Computed values

Crystal & Case & Functional & Remark & Result \\
\hline
aqueous Hf–O cleavage reaction between NH2OH (reacting at its O site) and Hf(OH)3-OHf(OH)3 (a molecular model of HfO2) & alternative path (not the lowest found) with the incoming ligand adding to the metal first, 3 extra explicit waters, 1 M etchant & PBE0-D3(BJ)/SMD//B3LYP-D4 & this method missed its lab check; the metal has fewer neighbors than in many solids, so may react far more easily than its film; the metal may hold too few waters; ωB97M-V's barriers on metals are below measured ones; forms with a further bridge, which can be much lower, were left out & activation free energy at 25 °C (largest rise from the reactants or any earlier minimum) 59.9 kJ mol⁻¹ \\
non-crystalline CaMgSi2O6 & reaction Mg-O + H2O → Mg-OH + H-O of one molecule with one Mg-O bond, at one 2.02 Å bond picked for a low transition state and for a low product, with the attacked Mg bonded to 5 O, and the leaving O to 1 Si, 1 Mg and 1 Ca at angles of 88° and 118° to the bond & transition-state theory on r²SCAN+rVV10 & not checked against measurements; a learned potential made the glass; other bonds change too; the search is unsure in glasses with a metal; the attacked bond doesn't fully break; includes a lasting rearrangement of the glass; no tunnelling or back reaction & log10(r/s⁻¹) for the per-bond rate r at 400 °C and an equilibrium gas pressure of 1 bar 11.1; log10(r/s⁻¹) for the per-bond rate r at 900 °C and an equilibrium gas pressure of 1 bar 8.9 \\
amorphous SiO2 film surface with an areal OH density of 4.1/nm² & tricarbonyl(cycloheptatriene)molybdenum adsorbed on a full inhibitor layer of trimethoxy(propyl)silane (bound by Si(nPr)(OMe)3 + H* → SiC5H13O2* + CH4O; 2.8 per nm²), less one molecule per cell,, lateral cell area: 1.45 nm² & optB88-vdW//r²SCAN+rVV10 & not checked against measurements; one patch of a glass that a learned potential made; the slab has a lower form & E_ads of the molecule (negative = bound) -1.23 eV \\
Sb-doped SiGe (F-43m, 6.25% of Si sites substituted, 1.5×10²¹ cm⁻³) & atomically ordered alloy, neutral dopants on a regular lattice, r2SCAN cell of the dopant-free crystal, SOC off & TASK on r²SCAN geometries & not checked against measurements; the sampled k-points may miss some valleys & Fermi energy measured from the bottom of the conduction band in the dopant-free host with as many added electrons and a uniform neutralizing background 0.376 eV \\